Within GGA-PBEsol, the (110) surface of MgCuSn [F-43m] (10.9 Å film) is found to have a work function Φ of 4.27 eV. A neutral Mg vacancy in B2 MgTl [Pm-3m] (32-atom cell) was studied in GGA-PBEsol, where its average outward relaxation of the first-neighbor shell around the defect equals -0.123 Å and its max. displacement of host atoms equals 0.123 Å. an orthorhombic TiNbO$_{4}$(010) slab [No. 65] (3.4 Å thin film) was studied in CHGNet 0.3.0 (machine-learned potential), where its γ$_{surf}$ equals 0.76 J m⁻². Neutral Li on the Hg site (LiHg) in tetragonal Li$_{4}$Na$_{2}$HgPb [No. 123] (32-atom host supercell) was studied in r2SCAN meta-GGA, where its average outward relaxation of the first-neighbor shell around the defect equals 0.079 Å and its max. displacement of host atoms equals 0.138 Å. Within LDA (VWN), a cubic LaBi$_{3}$(111) slab [No. 221] (8.7 Å thin film) (remark: doubtful: it includes the strain energy of another functional's geometry) is found to have a γ$_{surf}$ of 0.56 J m⁻². Within MACE-MPA-0+D3(BJ) (machine-learned potential), an Ag-for-Cd substitution (AgCd) in rhombohedral CdSiN$_{2}$ [No. 160] (on 1 of 7 sublattice sites) is found to have an energy of substitution of 0.94 eV. O substituting for N (next to 6 In) in YIn3N4 [Pm-3m] (1 in 16) was studied in GGA-PBEsol, where its DOS within ~0.4 eV of E$_{F}$ equals 0.052 states/eV per atom. Within r²SCAN+rVV10, an isolated sheet of monoclinic WMoO$_{6}$ [No. 6] (2L) (remark: doubtful) is found to have an ionization energy of 9.20 eV.